Relaxed structures from a DFT study of these cases:
- C on O's site with added H near the interface of amorphous SiO2 on β-Ga2O3(-201)
- C on O's site near the interface of amorphous SiO2 on β-Ga2O3(-201)

They can include metastable forms and reference structures, such as a clean host or a free molecule. Learned potentials proposed many of the starting structures, and made any amorphous part.

A periodic cell (CGa60O155Si33, charge +1, net moment 1 μB), relaxed in HSE06:
249
Lattice="10.5862 0 0 0.3246 10.5813 0 0 0 27.0751" pbc="T T T"
Ga 4.111 6.825 0.312
Ga 8.002 0.588 0.361
Ga 10.267 2.898 0.646
Ga 1.765 4.76 0.689
O 9.781 1.119 0.834
O 3.516 5.16 0.853
O 5.824 7.168 0.925
O 8.052 9.393 0.887
O 8.992 6.551 1.05
O 1.426 3.032 1.13
O 2.065 0.323 1.216
Ga 6.385 8.834 1.315
O 10.78 8.883 1.252
O 6.947 1.632 1.404
O 3.044 7.991 1.385
O 4.114 2.375 1.487
O 6.295 4.477 1.477
O 5.138 10.1 1.525
O 9.075 3.868 1.58
O 0.84 5.976 1.685
Ga 4.559 4.082 2.219
Ga 9.05 8.441 2.243
Ga 0.165 0.074 2.256
Ga 5.32 1.205 2.322
Ga 7.445 3.229 2.285
Ga 6.579 6.103 2.349
Ga 2.476 2.093 2.411
Ga 1.492 7.537 2.425
Ga 3.527 9.6 2.412
Ga 9.7 5.464 2.536
O 7.21 8.001 2.971
O 9.538 10.041 3.224
O 0.789 1.516 3.306
O 1.72 9.298 3.327
O 5.786 2.863 3.447
O 2.986 3.668 3.419
O 5.082 5.669 3.412
O 10.053 7.283 3.412
O 3.473 0.733 3.462
O 7.965 5.335 3.456
O 6.361 0.095 3.627
O 8.534 2.274 3.643
O 0.139 4.38 3.738
O 4.537 8.53 3.682
O 2.322 6.524 3.796
Ga 8.046 0.585 4.11
Ga 10.23 2.681 4.173
Ga 1.849 4.81 4.245
Ga 6.198 9.036 4.238
Ga 4.043 6.869 4.268
Ga 5.605 3.06 5.245
Ga 1.573 9.391 5.216
Ga 3.413 0.921 5.3
Ga 7.788 5.217 5.292
Ga 9.957 7.301 5.274
O 7.293 3.541 5.849
O 5.094 1.392 5.863
O 9.475 5.639 5.896
O 1.043 7.752 5.863
O 3.237 9.822 5.859
O 0.102 0.01 6.01
O 7.932 0.656 5.979
O 6.598 6.402 6.038
O 8.755 8.478 6.006
O 2.293 2.122 6.139
O 10.118 2.802 6.054
O 4.472 4.21 6.139
O 1.697 4.9 6.116
O 3.855 7.008 6.119
O 6.031 9.134 6.07
Ga 6.125 0.285 7.028
Ga 8.366 2.42 6.98
Ga 9.425 10.024 7.003
Ga 0.708 1.536 7.087
Ga 2.899 3.666 7.143
Ga 10.511 4.541 7.113
Ga 5.063 5.79 7.092
Ga 2.087 6.657 7.099
Ga 7.226 7.902 7.097
Ga 4.234 8.787 7.139
O 9.521 1.185 8.033
O 6.836 1.788 8.001
O 0.541 6.073 8.142
O 5.441 7.529 8.112
O 2.679 8.199 8.123
O 7.616 9.645 8.065
O 4.88 10.35 8.118
O 1.1 3.309 8.175
O 8.94 3.945 8.156
O 3.279 5.402 8.151
O 1.719 0.495 8.349
O 6.116 4.736 8.321
O 8.257 6.815 8.315
O 10.412 8.953 8.263
O 3.967 2.634 8.469
Ga 5.722 3.005 8.702
Ga 9.948 7.28 8.823
Ga 7.789 5.155 8.936
Ga 1.507 9.404 8.852
Ga 3.401 0.939 8.961
Ga 9.146 1.433 9.862
Ga 7.41 9.794 9.919
Ga 0.877 3.391 10.04
Ga 3.128 5.477 9.999
Ga 5.27 7.607 9.972
O 6.971 8.089 10.423
O 9.102 10.286 10.41
O 6.524 3.035 10.49
O 4.845 5.877 10.517
O 0.257 1.772 10.597
O 2.577 3.839 10.633
O 9.828 7.328 10.69
O 4.175 8.846 10.717
O 1.292 9.44 10.699
O 3.107 1.128 10.785
C 7.809 2.615 10.835
O 7.605 5.334 10.82
O 2.036 6.737 10.788
O 5.966 0.272 10.911
O 10.328 4.57 10.984
Ga 7.995 7.066 11.615
Ga 10.168 9.208 11.566
Ga 0.478 6.184 11.692
Ga 1.403 0.667 11.832
Ga 2.65 8.351 11.754
Ga 4.609 10.418 11.912
Ga 3.401 2.781 12.047
Ga 8.709 4.081 11.983
Ga 5.798 5.044 11.959
Ga 6.484 1.615 12.164
O 8.636 8.651 12.486
O 10.36 0.125 12.685
O 4.751 1.663 12.692
O 6.35 6.606 12.718
O 2.904 10.009 12.666
O 4.191 4.399 12.764
O 0.691 7.866 12.832
O 1.844 2.274 12.949
O 1.408 5.144 13.018
O 8.929 5.937 12.984
O 3.611 7.269 13.037
O 6.86 3.804 13.229
O 5.641 9.44 13.263
O 9.63 2.992 13.36
O 7.521 0.682 13.464
Ga 9.27 1.215 13.57
Ga 3.08 5.653 13.588
Ga 7.431 9.438 13.571
Ga 0.771 3.552 13.721
Ga 5.286 7.708 13.779
Si 8.391 6.601 14.443
Si 0.538 7.904 14.458
O 7.382 7.883 14.613
Si 6.932 3.955 14.874
O 9.763 7.253 15.044
O 0.826 9.41 14.967
O 1.633 6.889 15.072
O 7.779 5.3 15.226
O 0.685 4.211 15.427
O 9.331 0.607 15.521
O 7.602 2.595 15.507
O 4.789 7.274 15.46
O 5.461 4.043 15.558
O 3.093 5.163 15.613
Si 1.45 5.515 15.933
Si 0.533 10.491 16.111
O 1.197 1.168 16.315
Si 8.081 1.353 16.408
Si 4.133 4.16 16.442
O 3.222 2.838 16.456
Si 4.838 8.086 16.809
O 6.913 0.347 16.874
O 3.904 9.437 16.853
O 6.372 8.52 17.163
Si 2.131 2.051 17.343
O 0.91 5.931 17.366
O 0.415 9.649 17.454
O 8.915 1.781 17.696
O 4.404 4.663 17.953
Si 6.758 9.822 18.02
O 4.234 7.228 18.058
O 8.051 4.158 18.196
O 3.046 1.117 18.256
Si 3.808 10.165 18.309
O 1.277 2.981 18.35
Si 10.731 6.296 18.748
O 9.111 6.436 18.702
O 6.439 6.145 18.823
O 5.369 10.184 18.825
Si 8.436 2.756 18.887
Si 4.835 5.968 18.853
Si 0.958 9.258 18.942
O 7.993 9.56 19.033
Si 7.866 5.484 19.113
O 2.545 9.505 19.111
O 0.722 7.701 19.238
O 7.082 2.173 19.555
O 0.525 5.103 19.746
Si 0.608 3.492 19.751
O 9.705 2.868 19.865
O 10.533 10.13 19.863
Si 8.99 9.811 20.299
O 4.277 5.933 20.363
O 7.874 4.989 20.647
O 8.08 0.453 21.147
Si 6.927 1.562 21.064
O 1.392 3.104 21.076
O 5.471 0.905 21.272
O 9.105 8.554 21.308
O 3.313 10.294 21.717
Si 7.282 4.368 22.029
Si 4.38 5.611 21.967
O 7.31 2.752 22.074
Si 4.125 0.832 22.166
O 3.524 2.309 22.176
O 5.721 4.738 22.169
Si 2.33 3.357 22.363
O 3.026 4.812 22.372
O 0.893 8.797 22.528
Si 9.836 8.65 22.764
Si 2.167 9.789 22.816
O 4.52 6.895 22.938
O 8.257 4.927 23.173
O 1.195 0.597 23.289
O 9.286 9.993 23.494
O 9.338 7.335 23.562
O 4.558 0.519 23.687
O 1.461 3.104 23.729
O 3.069 9.204 24.014
Si 8.277 6.229 24.132
O 6.748 6.672 24.251
Si 0.916 1.723 24.389
Si 5.233 7.194 24.397
Si 4.403 9.906 24.645
O 9.924 1.597 24.723
O 5.523 8.775 24.673
Si 9.003 0.238 24.88
O 7.684 0.715 25.645
O 8.726 5.804 25.605
O 4.304 6.668 25.589
O 1.655 1.423 25.812
O 9.939 9.702 25.905
O 4.077 10.493 26.117
O 0.245 7.225 26.295
O 1.814 9.368 26.319
Si 2.253 0.168 26.66
O 10.715 4.63 26.711
Si 0.383 8.774 26.68
Si 9.802 6.04 26.762

A periodic cell (CGa60O155Si33, charge +1, net moment 1 μB), relaxed in HSE06:
249
Lattice="10.5862 0 0 0.3246 10.5813 0 0 0 27.0751" pbc="T T T"
Ga 4.102 6.823 0.311
Ga 7.993 0.593 0.359
Ga 10.259 2.898 0.651
Ga 1.759 4.76 0.687
O 9.772 1.119 0.835
O 3.508 5.16 0.855
O 5.818 7.172 0.917
O 8.045 9.399 0.89
O 8.976 6.544 1.05
O 1.42 3.031 1.125
O 2.06 0.326 1.214
Ga 6.377 8.838 1.309
O 10.763 8.89 1.258
O 6.938 1.638 1.399
O 3.033 7.994 1.379
O 4.112 2.38 1.488
O 6.291 4.478 1.477
O 5.133 10.105 1.524
O 9.066 3.866 1.582
O 0.831 5.973 1.685
Ga 4.556 4.085 2.226
Ga 0.143 0.083 2.268
Ga 5.315 1.212 2.323
Ga 7.436 3.228 2.291
Ga 6.578 6.106 2.34
Ga 9.033 8.46 2.262
Ga 2.468 2.094 2.406
Ga 1.478 7.541 2.419
Ga 3.516 9.605 2.402
Ga 9.69 5.464 2.531
O 7.196 8.01 2.97
O 9.518 10.056 3.248
O 0.775 1.526 3.307
O 1.704 9.305 3.322
O 2.975 3.671 3.412
O 5.077 5.677 3.398
O 10.046 7.287 3.405
O 3.462 0.735 3.454
O 5.782 2.869 3.46
O 7.96 5.343 3.459
O 6.355 0.109 3.628
O 8.524 2.281 3.651
O 10.706 4.384 3.745
O 4.521 8.541 3.677
O 2.316 6.525 3.782
Ga 8.026 0.606 4.148
Ga 10.218 2.682 4.196
Ga 1.836 4.813 4.227
Ga 6.181 9.056 4.233
Ga 4.036 6.873 4.253
Ga 1.55 9.401 5.206
Ga 3.394 0.929 5.288
Ga 5.607 3.055 5.269
Ga 7.787 5.203 5.29
Ga 9.953 7.297 5.264
O 1.047 7.745 5.836
O 5.072 1.387 5.862
O 7.29 3.543 5.872
O 9.463 5.649 5.917
O 3.209 9.835 5.859
O 0.069 0.02 5.992
O 7.888 0.698 6.027
O 8.736 8.477 5.962
O 2.249 2.117 6.105
O 10.085 2.8 6.073
O 4.459 4.223 6.111
O 1.679 4.897 6.098
O 6.595 6.376 6.054
O 3.859 7.014 6.102
O 6.015 9.149 6.061
Ga 9.412 10.018 6.979
Ga 6.092 0.354 7.093
Ga 0.676 1.538 7.087
Ga 8.298 2.437 7.082
Ga 2.893 3.647 7.102
Ga 10.508 4.524 7.095
Ga 5.059 5.769 7.1
Ga 2.085 6.658 7.064
Ga 7.215 7.899 7.055
Ga 4.241 8.789 7.084
O 7.646 9.64 8
O 9.491 1.174 8.068
O 6.713 1.904 8.094
O 3.272 5.403 8.089
O 5.453 7.568 8.078
O 2.71 8.18 8.134
O 10.463 8.863 8.142
O 4.875 10.332 8.14
O 1.071 3.295 8.159
O 8.949 3.942 8.185
O 0.555 6.043 8.16
O 1.685 0.473 8.349
O 3.889 2.607 8.405
O 6.077 4.737 8.399
O 8.23 6.817 8.351
Ga 9.946 7.25 8.822
Ga 1.498 9.367 8.847
Ga 3.368 0.924 8.949
Ga 7.777 5.128 8.93
Ga 5.573 3.059 8.99
Ga 7.664 9.676 9.83
Ga 9.274 1.25 9.945
Ga 3.049 5.568 9.903
Ga 5.215 7.801 9.896
Ga 0.858 3.422 10.01
O 9.402 9.995 10.206
O 4.7 6.128 10.444
O 6.94 8.129 10.431
O 6.64 0.601 10.633
O 0.336 1.774 10.586
O 2.517 3.953 10.593
O 1.992 6.819 10.746
O 9.773 7.258 10.708
O 1.351 9.432 10.707
O 3.186 1.151 10.794
O 4.212 9.038 10.761
C 7.588 1.588 10.938
O 5.348 3.353 10.857
O 7.607 5.148 10.855
O 10.288 4.558 11.013
Ga 7.928 7.082 11.632
Ga 10.233 9.146 11.636
Ga 5.59 5.065 11.69
Ga 0.497 6.191 11.654
Ga 2.677 8.404 11.725
Ga 1.417 0.74 11.858
Ga 3.574 2.861 11.856
Ga 4.504 10.494 12.119
Ga 8.749 4.304 12.157
Ga 6.463 2.115 12.437
O 8.582 8.714 12.452
O 6.312 6.51 12.618
O 10.334 0.159 12.66
O 2.819 10.04 12.744
O 4.767 1.586 12.776
O 1.943 2.332 12.849
O 4.169 4.461 12.845
O 0.634 7.873 12.849
O 1.38 5.189 12.997
O 8.9 6.008 13.041
O 3.584 7.319 13.016
O 9.637 3 13.242
O 5.649 9.406 13.172
O 7.014 3.73 13.347
Ga 9.17 1.223 13.477
Ga 0.831 3.534 13.631
Ga 3.051 5.702 13.596
Ga 7.415 9.518 13.581
O 7.437 0.733 13.711
Ga 5.314 7.659 13.71
Si 8.37 6.653 14.507
Si 0.523 7.917 14.479
O 7.309 7.882 14.542
Si 6.986 3.961 15
O 0.865 9.413 14.96
O 1.586 6.848 15.056
O 9.716 7.349 15.09
O 7.796 5.34 15.288
O 0.69 4.163 15.351
O 4.788 7.268 15.405
O 9.377 0.618 15.533
O 5.482 4.054 15.584
O 3.081 5.163 15.648
O 7.664 2.642 15.658
Si 1.429 5.46 15.915
Si 0.559 10.496 16.105
O 1.247 1.149 16.316
Si 8.13 1.312 16.437
O 3.248 2.823 16.454
Si 4.134 4.157 16.454
Si 4.854 8.06 16.769
O 3.927 9.415 16.832
O 6.946 0.309 16.873
O 6.393 8.484 17.124
Si 2.17 2.026 17.35
O 0.842 5.861 17.33
O 0.441 9.634 17.437
O 8.942 1.702 17.756
O 4.405 4.638 17.97
O 4.261 7.198 18.02
Si 6.783 9.774 18.003
O 8.099 4.127 18.202
O 3.096 1.093 18.254
Si 3.836 10.133 18.295
O 1.303 2.949 18.353
Si 10.733 6.262 18.739
O 9.116 6.419 18.727
Si 4.849 5.953 18.85
O 6.456 6.105 18.811
O 5.396 10.128 18.813
Si 8.462 2.722 18.907
Si 0.979 9.229 18.921
O 8.011 9.503 19.021
Si 7.881 5.448 19.123
O 2.566 9.481 19.093
O 0.758 7.664 19.191
O 7.088 2.178 19.568
O 0.552 5.077 19.738
Si 0.633 3.466 19.753
O 9.73 2.847 19.885
O 10.55 10.082 19.853
Si 9.003 9.777 20.287
O 4.295 5.942 20.36
O 7.878 4.951 20.653
O 8.09 0.431 21.117
Si 6.933 1.54 21.065
O 1.424 3.079 21.072
O 5.478 0.879 21.268
O 9.11 8.533 21.31
O 3.314 10.282 21.719
Si 7.284 4.339 22.039
Si 4.389 5.603 21.964
O 7.31 2.721 22.09
Si 4.134 0.812 22.169
O 3.545 2.295 22.193
O 5.724 4.72 22.165
Si 2.349 3.341 22.366
O 3.035 4.801 22.361
O 0.891 8.787 22.535
Si 9.834 8.639 22.769
Si 2.167 9.778 22.819
O 4.524 6.884 22.938
O 8.256 4.909 23.179
O 1.199 0.589 23.288
O 9.278 9.984 23.491
O 9.334 7.323 23.565
O 4.571 0.492 23.687
O 1.467 3.095 23.724
O 3.069 9.19 24.016
Si 8.274 6.215 24.134
O 6.744 6.656 24.248
Si 0.915 1.717 24.385
Si 5.23 7.178 24.401
O 9.921 1.591 24.712
O 5.52 8.757 24.691
Si 4.402 9.89 24.651
Si 8.996 0.235 24.876
O 7.679 0.718 25.641
O 8.719 5.795 25.608
O 4.296 6.649 25.589
O 1.65 1.42 25.81
O 9.928 9.701 25.903
O 4.068 10.486 26.116
O 0.231 7.227 26.302
O 1.8 9.368 26.321
Si 2.245 0.166 26.66
O 10.708 4.629 26.712
Si 0.369 8.776 26.686
Si 9.791 6.037 26.767

A periodic cell (CGa60O155Si33), relaxed in HSE06:
249
Lattice="10.5862 0 0 0.3246 10.5813 0 0 0 27.0751" pbc="T T T"
Ga 4.102 6.842 0.321
Ga 7.996 0.601 0.367
Ga 10.262 2.906 0.66
Ga 1.76 4.77 0.698
O 9.778 1.127 0.83
O 3.511 5.171 0.841
O 5.82 7.186 0.92
O 8.043 9.406 0.885
O 8.982 6.561 1.046
O 1.426 3.036 1.118
O 2.064 0.33 1.213
Ga 6.377 8.851 1.334
O 10.772 8.897 1.252
O 6.935 1.649 1.394
O 3.032 8.006 1.387
O 4.109 2.385 1.484
O 6.287 4.487 1.468
O 5.127 10.115 1.525
O 9.062 3.884 1.568
O 0.828 5.995 1.673
Ga 4.555 4.092 2.221
Ga 0.157 0.083 2.268
Ga 5.314 1.218 2.33
Ga 7.436 3.242 2.291
Ga 6.573 6.112 2.342
Ga 9.04 8.458 2.251
Ga 2.472 2.103 2.413
Ga 1.48 7.549 2.437
Ga 3.521 9.612 2.425
Ga 9.69 5.477 2.539
O 7.205 8.012 2.969
O 9.527 10.057 3.227
O 0.782 1.532 3.299
O 1.708 9.314 3.331
O 5.78 2.876 3.446
O 2.974 3.685 3.404
O 7.955 5.341 3.446
O 5.069 5.684 3.392
O 10.048 7.297 3.407
O 3.467 0.747 3.463
O 6.363 0.097 3.614
O 8.536 2.276 3.625
O 0.139 4.382 3.716
O 4.54 8.535 3.672
O 2.32 6.527 3.784
Ga 8.037 0.599 4.131
Ga 10.223 2.69 4.186
Ga 1.841 4.818 4.252
Ga 4.038 6.878 4.271
Ga 6.195 9.047 4.252
Ga 1.551 9.416 5.233
Ga 3.399 0.936 5.31
Ga 5.595 3.078 5.254
Ga 7.775 5.237 5.292
Ga 9.941 7.327 5.279
O 5.086 1.404 5.846
O 7.291 3.554 5.824
O 1.035 7.764 5.847
O 3.226 9.831 5.846
O 9.471 5.651 5.867
O 0.077 0.038 6.014
O 7.908 0.69 5.99
O 6.578 6.439 5.991
O 8.736 8.517 5.977
O 2.273 2.139 6.129
O 10.104 2.817 6.053
O 4.444 4.241 6.099
O 1.681 4.91 6.111
O 3.838 7.024 6.112
O 6.013 9.16 6.071
Ga 8.337 2.449 7.009
Ga 9.398 10.057 7.024
Ga 6.101 0.326 7.055
Ga 0.682 1.564 7.109
Ga 2.895 3.677 7.142
Ga 10.5 4.556 7.111
Ga 5.053 5.809 7.08
Ga 2.075 6.67 7.103
Ga 7.211 7.924 7.084
Ga 4.222 8.802 7.147
O 6.794 1.838 8.024
O 7.605 9.663 8.047
O 9.483 1.216 8.058
O 8.932 3.972 8.13
O 3.262 5.409 8.139
O 0.527 6.091 8.122
O 5.429 7.54 8.101
O 2.657 8.22 8.108
O 4.856 10.371 8.1
O 1.089 3.315 8.171
O 6.13 4.759 8.248
O 10.403 8.965 8.245
O 1.711 0.51 8.337
O 8.265 6.828 8.257
O 3.967 2.65 8.445
Ga 5.71 3.064 8.8
Ga 9.939 7.294 8.824
Ga 7.783 5.179 8.92
Ga 1.491 9.424 8.853
Ga 3.394 0.964 8.959
Ga 9.052 1.489 9.909
Ga 7.406 9.752 9.908
Ga 0.884 3.361 10.049
Ga 3.123 5.445 10
Ga 5.271 7.561 9.982
O 6.985 8.04 10.378
O 9.085 10.289 10.394
O 4.849 5.824 10.476
O 0.22 1.758 10.597
O 6.378 3.234 10.553
O 2.587 3.8 10.623
O 9.845 7.342 10.682
O 4.157 8.789 10.713
O 1.282 9.434 10.692
O 3.086 1.107 10.774
O 7.695 5.365 10.773
O 2.029 6.704 10.792
O 5.902 0.176 10.854
C 7.712 2.578 10.982
O 10.358 4.561 10.976
Ga 10.145 9.201 11.544
Ga 7.976 7.042 11.63
Ga 0.46 6.173 11.704
Ga 1.388 0.642 11.825
Ga 2.636 8.315 11.755
Ga 8.726 4.021 11.907
Ga 5.867 4.889 11.861
Ga 4.612 10.358 11.917
Ga 3.447 2.701 12.031
Ga 6.545 1.484 12.09
O 8.617 8.635 12.467
O 6.324 6.53 12.63
O 10.345 0.098 12.681
O 4.796 1.571 12.668
O 4.221 4.319 12.724
O 2.896 9.976 12.655
O 0.708 7.855 12.832
O 1.865 2.238 12.939
O 1.408 5.118 13.024
O 8.971 5.938 12.987
O 3.599 7.22 13.037
O 6.897 3.878 13.274
O 5.639 9.358 13.251
O 9.645 2.954 13.351
Ga 9.233 1.19 13.544
Ga 3.115 5.568 13.501
O 7.503 0.6 13.552
Ga 7.424 9.381 13.601
Ga 0.781 3.511 13.704
Ga 5.302 7.613 13.735
Si 8.444 6.57 14.448
Si 0.569 7.906 14.457
O 7.372 7.799 14.586
Si 6.981 3.974 14.887
O 0.877 9.413 14.961
O 1.64 6.886 15.091
O 9.777 7.299 15.051
O 7.868 5.287 15.281
O 0.715 4.18 15.417
O 4.811 7.256 15.449
O 9.364 0.599 15.532
O 7.634 2.598 15.521
O 5.515 4.064 15.601
O 3.119 5.141 15.59
Si 1.479 5.491 15.906
Si 0.564 10.492 16.098
O 1.234 1.164 16.316
Si 8.108 1.345 16.396
Si 4.163 4.168 16.439
O 3.269 2.832 16.475
Si 4.865 8.083 16.78
O 3.934 9.438 16.836
O 6.937 0.345 16.876
O 6.399 8.517 17.144
Si 2.165 2.044 17.343
O 0.939 5.883 17.355
O 0.444 9.651 17.445
O 8.929 1.76 17.704
O 4.404 4.678 17.958
Si 6.781 9.815 18.006
O 4.266 7.247 18.053
O 8.063 4.148 18.195
O 3.066 1.103 18.265
Si 3.833 10.151 18.297
O 1.302 2.965 18.355
Si 10.757 6.275 18.722
O 9.136 6.422 18.689
Si 4.852 5.981 18.844
O 6.46 6.143 18.825
O 5.393 10.169 18.821
Si 8.449 2.745 18.88
Si 0.985 9.242 18.922
O 8.011 9.548 19.029
Si 7.886 5.478 19.103
O 2.572 9.485 19.102
O 0.746 7.683 19.209
O 7.091 2.175 19.557
Si 0.622 3.483 19.743
O 0.542 5.094 19.743
O 9.717 2.863 19.861
O 10.56 10.105 19.858
Si 9.012 9.804 20.287
O 4.296 5.952 20.358
O 7.896 4.99 20.643
O 8.11 0.455 21.132
Si 6.949 1.558 21.061
O 1.397 3.098 21.077
O 5.498 0.891 21.286
O 9.112 8.556 21.31
O 3.327 10.289 21.716
Si 7.299 4.368 22.02
Si 4.396 5.613 21.956
O 7.326 2.751 22.073
Si 4.14 0.828 22.162
O 3.542 2.307 22.154
O 5.737 4.739 22.158
Si 2.347 3.353 22.352
O 3.043 4.808 22.358
O 0.897 8.8 22.532
Si 9.839 8.656 22.765
Si 2.175 9.79 22.811
O 4.528 6.89 22.939
O 8.264 4.932 23.171
O 1.206 0.602 23.277
O 9.29 10.001 23.494
O 9.337 7.343 23.564
O 4.55 0.53 23.693
O 1.487 3.102 23.724
O 3.073 9.203 24.012
Si 8.281 6.231 24.135
O 6.75 6.668 24.256
Si 0.933 1.723 24.384
Si 5.237 7.198 24.397
O 5.534 8.782 24.649
Si 4.406 9.906 24.643
O 9.941 1.601 24.716
Si 9.011 0.248 24.882
O 7.694 0.733 25.643
O 8.732 5.806 25.605
O 4.303 6.692 25.593
O 1.675 1.419 25.801
O 9.94 9.708 25.902
O 4.082 10.479 26.119
O 0.24 7.235 26.292
O 1.812 9.372 26.316
Si 2.259 0.166 26.664
O 10.715 4.638 26.71
Si 0.381 8.782 26.685
Si 9.803 6.047 26.77
